First-principles data

Formula; Space group; Case; Functional; Remark; Result
RhPt5; Cmmm; -; PET-MAD-S 1.6 (machine-learned potential); -; bulk modulus 219 GPa
monoclinic WTi3O8; P2/m, #10; neutral vacant Ti site (Va(Ti)) (site 2 of 2), 24-atom cell, from the pure elements; LAK; doubtful: it includes the strain energy of another functional's geometry; formation energy E_f 6.75 eV
rhombohedral PtSSe; R-3m, #166; isolated sheet, 4 layers; rVV10; -; energy of cleavage 0.56 J/m2
K2ZrTaO6; Fm-3m; Sn substituting for Zr, 1 in 4; SevenNet-0 (machine-learned potential); -; substitutional energy 5.23 eV
monoclinic In3Ga2As4Sb(0 1 0); Cm, #8; 6.4 Å film; DFT-r2SCAN; -; specific surface energy 0.60 J/m2
triclinic CrRh2Se4; P-1, #2; neutral vacant Rh site (Va(Rh)), 28-atom cell; DFT-PBEsol; -; "near-Fermi-level density of states (DOS, window half-width ≈ 0.4 eV) 0.498 states/eV per atom; DOS spin polarization near E_F 4.79 %; total magnetic moment per cell 0.836 μ_B; maximum local spin moment 2.655 μ_B"
tetragonal La3Sn4Bi; I4/mcm, #140; Sb atom occupying a Bi lattice site (Sb(Bi)), 1 in 4; rMS-RPBEl; -; near-Fermi-level density of states (DOS, window half-width ≈ 0.4 eV) 0.567 states/eV per atom
trigonal Zn3Si2GeC3S3; P31m, #157; -; PET-OMat-S (machine-learned potential); -; E_form -0.10 eV atom⁻¹
TaAu2Cu; P4/mmm; (110) surface, 4.1 Å film; DFT-PBEsol; -; WF 4.63 eV
zircon-type ScVO4(1 1 0); -; 12.0 Å film; vdW-DF3-opt2; -; electron affinity χ 5.38 eV
trigonal TaSn3S8; P-3m1, #164; neutral vacant Sn site (Va(Sn)) (site 2 of 2), 36-atom cell, from the pure elements; DFT (LDA); doubtful: it includes the strain energy of another functional's geometry; formation energy E_f 6.06 eV
Y3InS; Cmcm; (100) surface, 7.8 Å film; DFT-r2SCAN; -; near-Fermi-level density of states (DOS, window half-width ≈ 0.2 eV) 0.727 states/eV per atom
IrSn4; -; (100) film, about 13 Å thick, with Ge for the outermost Sn; optB86b-vdW; -; near-Fermi-level density of states (DOS, window half-width ≈ 0.2 eV) 0.458 states/eV per atom
Na2CaBr4; C2/m; -; DFT-PBEsol; -; bulk modulus 17 GPa
Zr5Ru4Ni; P4/mmm; (110) surface, 6.8 Å film; DFT-HSE06; -; WF 4.19 eV
Sr2OsH6; Fm-3m; Na substituting for Sr, 1 in 8; r2SCAN+D3(BJ)-ATM; -; "total magnetic moment per cell 1 μ_B; maximum local spin moment 0.121 μ_B"